DFT results

With r²SCAN, we obtain for Ti substituting for Al at the coincidence interface of RuAl(110) with Si-terminated 3C-SiC(111) (energetically preferred site, 1.64 nm² of interface per solute atom, 13:20 surface cells matched at 16.1°, mismatch strain of 0.8% and -1.3% taken up by SiC) (remark: an idealized interface, with no sites tried inside the SiC; the host has moments that may be an artifact) a minimum Ti-Ru distance from the solute of 2.57 Å, a minimum Ti-Al distance from the solute of 2.91 Å, a Bader partial charge of the Ti impurity atom of 1.49 e and a V_Vor(Ti solute) of 14.3 Å³.